{"formula": "CHOH* on (CH3)3CN-precovered Mo(321), 3.0 (CH3)3CN nm⁻²", "case": "1.67 nm² surface supercell", "xc": "rev-vdW-DF2", "remark": "this method missed its lab check on clean surfaces; the layer rearranges into a lower form than its reference; the search may have missed a lower arrangement of the layer; the clean surface's cell may differ in width", "change in adsorption energy from the clean surface (positive if weaker) [eV]": 0.25}
{"formula": "zinc-blende GaP", "sg": "F-43m", "case": "Sn migration by the vacancy mechanism, path: the lowest for long-range travel, on Ga's site, paired with a vacancy of Ga, charge -2", "xc": "hybrid DFT (HSE06)", "remark": "a rival form or path lies close; not checked against measurements", "lowest principal value of the saddle's elastic dipole less the ground state's orientation average (positive if it expands the crystal) [eV]": -4.2, "middle principal value of the saddle's elastic dipole less the ground state's orientation average (positive if it expands the crystal) [eV]": 0.0, "highest principal value of the saddle's elastic dipole less the ground state's orientation average (positive if it expands the crystal) [eV]": 5.5}
{"formula": "amorphous InGaO_x (In/Ga = 1/5)", "case": "O atom (bonded to 1 In and 2 Ga; 3.89 Å from the defect) at interstitial H (charge -1; as a hydroxyl; nearest metals Ga at 2.6 Å, Ga at 2.7 Å, Ga at 2.8 Å, Ga at 2.9 Å and Ga at 3.0 Å)", "xc": "DFT (r2SCAN)", "remark": "such values missed their lab check; a learned potential made the glass; metals trap two of the electrons, and in HSE06 such forms are almost never as stable as charge +1; includes a lasting rearrangement of the glass", "quadrupole coupling C_Q of ¹⁷O [MHz]": 5.76, "field-gradient asymmetry η": 0.22}
{"formula": "polar orthorhombic (Pca21) ZrO2 with Zn on 6.25% of the cation sites and Mo on 6.25% of the cation sites", "case": "stress-free, one quasi-random Zr28Zn2Mo2O64 cell", "xc": "DFT (r2SCAN)", "remark": "not checked against measurements", "lattice constant a [Å]": 5.291, "lattice constant b [Å]": 5.050, "lattice constant c [Å]": 5.086}
{"formula": "interstitial H inside the layer of free-standing monolayer GaSe", "xc": "r2SCAN+rVV10 + spin-orbit coupling", "remark": "such values missed their lab check", "transition level above valence band (+1/-1) [eV]": 1.32, "transition level below conduction band (+1/-1) [eV]": 1.25, "transition level relative to the vacuum level (+1/-1) [eV]": -4.74}
{"formula": "non-crystalline Ga2O3", "case": "H atom (neighbours Ga at 1.55 Å (which has 4 O); nearest O at 2.52 and 2.56 Å) at an O vacancy with one H 3.0 Å away (charge 0; as H on metal; the missing O was bonded to 3 Ga; the metals nearest to the vacant site are Ga at 1.2 Å, Ga at 1.8 Å, Ga at 2.5 Å, Ga at 3.1 Å and Ga at 3.2 Å)", "xc": "HSE06 on r2SCAN geometries", "remark": "not checked against measurements; a learned potential made the glass; this form is never the stable one in HSE06", "isotropic ¹H hyperfine coupling [MHz]": 15.1, "principal ¹H hyperfine value (smallest in size) [MHz]": 12.7, "principal ¹H hyperfine value (middle in size) [MHz]": 13.9, "principal ¹H hyperfine value (largest in size) [MHz]": 18.7}
{"formula": "(111) face of bare aluminum", "case": "ordered monolayer of the sulfonic acid C18H38O3S (R-SO3H → RSO3* + ½ H2, R = octadecyl), grafting density 4.15 molecules/nm², 2 per simulation cell", "xc": "rev-vdW-DF2", "remark": "this kind of calculation missed its lab check; such tilts were far too large", "mean tilt of the tails from the surface normal [degrees]": 43}
{"formula": "GeH4 + CH3SH → GeH3SCH3 + H2 (gas-phase protonolysis)", "xc": "PW6B95-D3(BJ)//ωB97X-D3(BJ)", "reaction enthalpy at 298 K [kJ/mol]": -28.9}